compound	space group	theory	volume [Å³ per atom]
ZrMo3N4	C2/m	PET-OMat-S (machine-learned potential)	11
SnMoS4	Imma	PBEsol	22